{"formula": "hexagonal Ca₂Zn₃Al", "sg": "P6₃/mmc", "xc": "PET-OMat-S (machine-learned potential)", "elastic stiffness coefficient c44 [GPa]": 30.13, "Hill-averaged Poisson ratio": 0.255, "longitudinal sound velocity v_l (polycrystalline) [km/s]": 4.511, "transverse sound velocity v_t of the polycrystalline aggregate [km/s]": 2.588, "θ_D from the mean sound velocity [K]": 313.1}
{"formula": "tetragonal ordered Sc₀.₆₂₅In₀.₃₇₅N", "sg": "P4mm", "xc": "MACE-MPA-0+D3(BJ) (machine-learned potential)", "elastic stiffness coefficient c44 [GPa]": 131.9, "Hill-averaged Poisson ratio": 0.226}
{"formula": "tetragonal Hf₂CoN₂", "sg": "I4/mmm", "xc": "PET-OMat-S (machine-learned potential)", "elastic stiffness coefficient c44 [GPa]": 108.5, "Hill-averaged Poisson ratio": 0.252, "longitudinal sound velocity v_l (polycrystalline) [km/s]": 5.818, "transverse sound velocity v_t of the polycrystalline aggregate [km/s]": 3.352, "θ_D from the mean sound velocity [K]": 488.0}
{"formula": "tetragonal Tl₂SeI₄", "sg": "I4/mmm", "xc": "PET-MAD-S 1.6 (machine-learned potential)", "elastic stiffness coefficient c44 [GPa]": 5.54, "Hill-averaged Poisson ratio": 0.260, "longitudinal sound velocity v_l (polycrystalline) [km/s]": 1.956, "transverse sound velocity v_t of the polycrystalline aggregate [km/s]": 1.114, "θ_D from the mean sound velocity [K]": 106.0}
{"formula": "rhombohedral Pt₆In₈Si", "sg": "R3̄", "xc": "MACE-MPA-0 (machine-learned potential)", "elastic stiffness coefficient c44 [GPa]": 38.39, "Hill-averaged Poisson ratio": 0.350, "longitudinal sound velocity v_l (polycrystalline) [km/s]": 3.566, "transverse sound velocity v_t of the polycrystalline aggregate [km/s]": 1.711, "θ_D from the mean sound velocity [K]": 211.0}
{"formula": "hexagonal Mo₂Ga₂C", "sg": "P6₃/mmc", "xc": "PET-MAD-S 1.6 (machine-learned potential)", "elastic stiffness coefficient c44 [GPa]": 70.54, "Hill-averaged Poisson ratio": 0.299}
{"formula": "scheelite-type calcium molybdenum oxide", "sg": "I4₁/a", "xc": "r2SCAN", "elastic stiffness coefficient c44 [GPa]": 37.69, "Hill-averaged Poisson ratio": 0.291, "longitudinal sound velocity v_l (polycrystalline) [km/s]": 5.735, "transverse sound velocity v_t of the polycrystalline aggregate [km/s]": 3.111, "θ_D from the mean sound velocity [K]": 439.4, "experiment": "C44 36.9 GPa (tetragonal 4/m, single crystal), Poisson's ratio 0.29, longitudinal speed of sound 5.601 km/s (tetragonal, single crystal, 298 K, Hill average of single-crystal constants, adiabatic, ultrasonic pulse), transverse speed of sound 3.06 km/s (293 K, Hill average from single-crystal elastic constants), Debye temperature 432.8 K (298 K, from elastic constants, Hill average from single-crystal elastic constants, ultrasonic pulse)"}
{"formula": "tetragonal AgBSe₂", "sg": "I4̄2d", "xc": "MACE-MPA-0 (machine-learned potential)", "remark": "doubtful: the cell is unstable against strain in DFT", "elastic stiffness coefficient c44 [GPa]": 20.27, "Hill-averaged Poisson ratio": 0.382, "longitudinal sound velocity v_l (polycrystalline) [km/s]": 4.044, "transverse sound velocity v_t of the polycrystalline aggregate [km/s]": 1.765, "θ_D from the mean sound velocity [K]": 220.4}
{"formula": "tetragonal La₅P₄S", "sg": "I4/mmm", "xc": "SevenNet-0 (machine-learned potential)", "elastic stiffness coefficient c44 [GPa]": 23.32, "Hill-averaged Poisson ratio": 0.307, "longitudinal sound velocity v_l (polycrystalline) [km/s]": 4.642, "transverse sound velocity v_t of the polycrystalline aggregate [km/s]": 2.449, "θ_D from the mean sound velocity [K]": 270.9}
{"formula": "hexagonal lanthanum yttriate (LaYO₃)", "sg": "P6̄m2", "xc": "r2SCAN", "elastic stiffness coefficient c44 [GPa]": 27.12, "Hill-averaged Poisson ratio": 0.343, "longitudinal sound velocity v_l (polycrystalline) [km/s]": 5.909, "transverse sound velocity v_t of the polycrystalline aggregate [km/s]": 2.886, "θ_D from the mean sound velocity [K]": 351.8}
{"formula": "tetragonal ordered Mg₀.₅Cd₀.₂₅Hg₀.₂₅Te", "sg": "I4̄", "xc": "PET-OMAD-S (machine-learned potential)", "elastic stiffness coefficient c44 [GPa]": 14.65, "Hill-averaged Poisson ratio": 0.382, "longitudinal sound velocity v_l (polycrystalline) [km/s]": 3.071, "transverse sound velocity v_t of the polycrystalline aggregate [km/s]": 1.344, "θ_D from the mean sound velocity [K]": 139.7}
{"formula": "rhombohedral IrRuNi₆Ge₂Si₆", "sg": "R3", "xc": "SevenNet-l3i5 (machine-learned potential)", "elastic stiffness coefficient c44 [GPa]": 36.44, "highest Gamma-point phonon wavenumber of the calculated cell [cm^-1]": 415.9, "RuNi₃GeSi₃–IrNi₃GeSi₃ mixing energy (R3 endmembers as reference) [meV/atom]": -0.760, "Hill-averaged Poisson ratio": 0.400, "longitudinal sound velocity v_l (polycrystalline) [km/s]": 4.978, "transverse sound velocity v_t of the polycrystalline aggregate [km/s]": 2.032}
{"formula": "trigonal ZnGeWO₆", "sg": "P3̄1c", "xc": "PBEsol", "elastic stiffness coefficient c44 [GPa]": 121.6, "highest Gamma-point phonon wavenumber of the calculated cell [cm^-1]": 850.4, "Hill-averaged Poisson ratio": 0.298, "longitudinal sound velocity v_l (polycrystalline) [km/s]": 6.809, "transverse sound velocity v_t of the polycrystalline aggregate [km/s]": 3.652, "θ_D from the mean sound velocity [K]": 560.8}
{"formula": "tetragonal YZrZn₂", "sg": "P4/mmm", "xc": "MACE-MPA-0 (machine-learned potential)", "elastic stiffness coefficient c44 [GPa]": 50.59, "Hill-averaged Poisson ratio": 0.306, "longitudinal sound velocity v_l (polycrystalline) [km/s]": 4.213, "transverse sound velocity v_t of the polycrystalline aggregate [km/s]": 2.226, "θ_D from the mean sound velocity [K]": 271.1}
{"formula": "tetragonal Ag₄In", "sg": "I4/m", "xc": "PET-MAD-S 1.6 (machine-learned potential)", "elastic stiffness coefficient c44 [GPa]": 35.42, "Hill-averaged Poisson ratio": 0.369}
{"formula": "tetragonal ordered HgS₀.₅Se₀.₅", "sg": "I4̄2d", "xc": "PET-OMAD-S (machine-learned potential)", "elastic stiffness coefficient c44 [GPa]": 22.11, "Hill-averaged Poisson ratio": 0.380, "longitudinal sound velocity v_l (polycrystalline) [km/s]": 3.035, "transverse sound velocity v_t of the polycrystalline aggregate [km/s]": 1.336, "θ_D from the mean sound velocity [K]": 149.6}
{"formula": "Mg2Y3In", "sg": "P-3m1", "xc": "PET-MAD-S 1.6 (machine-learned potential)", "elastic stiffness coefficient c44 [GPa]": 24.65, "Hill-averaged Poisson ratio": 0.255, "longitudinal sound velocity v_l (polycrystalline) [km/s]": 4.484, "transverse sound velocity v_t of the polycrystalline aggregate [km/s]": 2.573, "θ_D from the mean sound velocity [K]": 283.3}
{"formula": "rhombohedral RhPt₃Sb₈", "sg": "R3̄", "xc": "PBEsol", "elastic stiffness coefficient c44 [GPa]": 63.01, "Hill-averaged Poisson ratio": 0.319, "longitudinal sound velocity v_l (polycrystalline) [km/s]": 4.281, "transverse sound velocity v_t of the polycrystalline aggregate [km/s]": 2.209, "θ_D from the mean sound velocity [K]": 261.8}
{"formula": "orthorhombic Ta₃Ag₂", "sg": "Fmmm", "xc": "EAM (force field)", "remark": "doubtful: it relaxed to a cell whose proportions differ from the given one's by over 8%", "elastic stiffness coefficient c44 [GPa]": 73.98, "Hill-averaged Poisson ratio": 0.350, "longitudinal sound velocity v_l (polycrystalline) [km/s]": 3.818, "transverse sound velocity v_t of the polycrystalline aggregate [km/s]": 1.833, "θ_D from the mean sound velocity [K]": 232.9}
{"formula": "trigonal Rh₂In₂Sn", "sg": "P3̄m1", "xc": "PET-OMAD-S (machine-learned potential)", "elastic stiffness coefficient c44 [GPa]": 48.40, "Hill-averaged Poisson ratio": 0.326, "longitudinal sound velocity v_l (polycrystalline) [km/s]": 4.408, "transverse sound velocity v_t of the polycrystalline aggregate [km/s]": 2.238, "θ_D from the mean sound velocity [K]": 280.4}
{"formula": "trigonal Co₆PdNi", "sg": "P3m1", "xc": "EAM (force field)", "elastic stiffness coefficient c44 [GPa]": 55.21, "Hill-averaged Poisson ratio": 0.349, "longitudinal sound velocity v_l (polycrystalline) [km/s]": 5.298, "transverse sound velocity v_t of the polycrystalline aggregate [km/s]": 2.550, "θ_D from the mean sound velocity [K]": 376.1}
{"formula": "rhombohedral Ni₃AuSb₈", "sg": "R3̄", "xc": "PET-OMat-S (machine-learned potential)", "elastic stiffness coefficient c44 [GPa]": 50.83, "Hill-averaged Poisson ratio": 0.279, "longitudinal sound velocity v_l (polycrystalline) [km/s]": 4.106, "transverse sound velocity v_t of the polycrystalline aggregate [km/s]": 2.275, "θ_D from the mean sound velocity [K]": 269.3}
{"formula": "tetragonal Ca₄GeTe₄Se", "sg": "I4", "xc": "PET-OMAD-S (machine-learned potential)", "elastic stiffness coefficient c44 [GPa]": 15.44, "highest Gamma-point phonon wavenumber of the calculated cell [cm^-1]": 186.3, "Ca₄GeSe₅–Ca₄GeTe₅ mixing energy (I4 endmembers as reference) [meV/atom]": 11.22, "Hill-averaged Poisson ratio": 0.244, "longitudinal sound velocity v_l (polycrystalline) [km/s]": 3.955, "transverse sound velocity v_t of the polycrystalline aggregate [km/s]": 2.302}
{"formula": "rhombohedral Mg₃Pb₄S₃Se₄", "sg": "R3m", "xc": "MACE-MPA-0 (machine-learned potential)", "elastic stiffness coefficient c44 [GPa]": 33.97, "Hill-averaged Poisson ratio": 0.301}
{"formula": "tetragonal ScPd₁₄Zn", "sg": "P4/mmm", "xc": "PET-OMat-S (machine-learned potential)", "elastic stiffness coefficient c44 [GPa]": 69.19, "Hill-averaged Poisson ratio": 0.370}
{"formula": "tetragonal MnRu₅Al₄", "sg": "P4/mmm", "xc": "PET-OMat-S (machine-learned potential)", "elastic stiffness coefficient c44 [GPa]": 128.4, "Hill-averaged Poisson ratio": 0.271, "longitudinal sound velocity v_l (polycrystalline) [km/s]": 6.321, "transverse sound velocity v_t of the polycrystalline aggregate [km/s]": 3.542, "θ_D from the mean sound velocity [K]": 493.4}
{"formula": "rhombohedral SrCaNF", "sg": "R3m", "xc": "PET-MAD-S 1.6 (machine-learned potential)", "elastic stiffness coefficient c44 [GPa]": 40.14, "Hill-averaged Poisson ratio": 0.225, "longitudinal sound velocity v_l (polycrystalline) [km/s]": 5.541, "transverse sound velocity v_t of the polycrystalline aggregate [km/s]": 3.302, "θ_D from the mean sound velocity [K]": 421.6}
{"formula": "tetragonal ordered Mg₀.₂₅Cd₀.₂₅Hg₀.₅S", "sg": "I4̄2m", "xc": "r2SCAN", "elastic stiffness coefficient c44 [GPa]": 24.23, "Hill-averaged Poisson ratio": 0.374, "longitudinal sound velocity v_l (polycrystalline) [km/s]": 3.828, "transverse sound velocity v_t of the polycrystalline aggregate [km/s]": 1.719, "θ_D from the mean sound velocity [K]": 197.2}
{"formula": "BeCd3S2Te2", "sg": "R3m", "xc": "SevenNet-l3i5 (machine-learned potential)", "elastic stiffness coefficient c44 [GPa]": 12.55, "Hill-averaged Poisson ratio": 0.352, "longitudinal sound velocity v_l (polycrystalline) [km/s]": 3.623, "transverse sound velocity v_t of the polycrystalline aggregate [km/s]": 1.732, "θ_D from the mean sound velocity [K]": 191.6}
{"formula": "Ag2PbMnCl6", "sg": "R-3", "xc": "HSE06", "elastic stiffness coefficient c44 [GPa]": 8.82, "largest single-site spin moment (m_max) [μB]": 4.634, "Hill-averaged Poisson ratio": 0.385, "longitudinal sound velocity v_l (polycrystalline) [km/s]": 3.176, "transverse sound velocity v_t of the polycrystalline aggregate [km/s]": 1.373, "θ_D from the mean sound velocity [K]": 154.6}
{"formula": "Hf6AuAs2", "sg": "P-62m", "xc": "MACE-MPA-0 (machine-learned potential)", "elastic stiffness coefficient c44 [GPa]": 81.11, "Hill-averaged Poisson ratio": 0.334, "longitudinal sound velocity v_l (polycrystalline) [km/s]": 4.051, "transverse sound velocity v_t of the polycrystalline aggregate [km/s]": 2.023, "θ_D from the mean sound velocity [K]": 250.3}
{"formula": "rhombohedral Sr₂AsAt", "sg": "R3̄m", "xc": "r2SCAN", "elastic stiffness coefficient c44 [GPa]": 16.64, "Hill-averaged Poisson ratio": 0.240, "longitudinal sound velocity v_l (polycrystalline) [km/s]": 3.199, "transverse sound velocity v_t of the polycrystalline aggregate [km/s]": 1.870, "θ_D from the mean sound velocity [K]": 184.4}